{"compound": "the gas-phase ligand exchange TiHI3 + SiH4 → TiH2I2 + SiH3I", "method": "transition-state theory with Eckart tunneling on ωB97M-V//ωB97X-D3(BJ)", "remark": "not checked against measurements", "log10 of the reaction probability per collision (100 °C, high-pressure limit)": -15.6, "log10 of the reaction probability per collision (200 °C, high-pressure limit)": -13.3, "log10 of the reaction probability per collision (300 °C, high-pressure limit)": -11.8, "log10 of the reaction probability per collision (400 °C, high-pressure limit)": -10.7}
{"compound": "the gas-phase oxidative addition RuCl2(CO)2 + CH3OH → RuH(CH3O)Cl2(CO)2", "method": "transition-state theory with Eckart tunneling on ωB97M-V//ωB97X-D3(BJ)", "remark": "this method missed its lab check on rates; may be far slower at low pressure; the pair may be trapped as a complex", "log10 of the reaction probability per collision (100 °C, high-pressure limit)": -23.0, "log10 of the reaction probability per collision (200 °C, high-pressure limit)": -19.3, "log10 of the reaction probability per collision (300 °C, high-pressure limit)": -16.8, "log10 of the reaction probability per collision (400 °C, high-pressure limit)": -15.0}